Calculated properties

Task: estimate the DFT (PBEsol) result for a neutral Sn interstitial in Sn3Ge (space group P-4m2, tetragonal) (-1.6% biaxial strain in the (001) plane, 32-atom supercell).
Answer: D(E) averaged from about 0.4 eV below to about 0.4 eV above EF 0.247 states/eV per atom

Q: What does DFT (PBEsol) give for Ru2SnSeS2 (space group Pc, monoclinic)?
A: The volume is 17.4 Å³ per atom.

Task: estimate the DFT (PBEsol) result for a neutral Sn antisite on the Si site (site 3 of 4) in SnSi4C5 (space group R3m, rhombohedral) (40-atom cell, chemical potentials of the pure elements).
Answer: formation energy E_f 2.64 eV

Q: What does PET-OMat-S (machine-learned potential) give for the CaGeSi(11-20) surface (space group R3m, rhombohedral) (9.8 Å thick film)?
A: The specific surface energy is 0.86 J/m^2.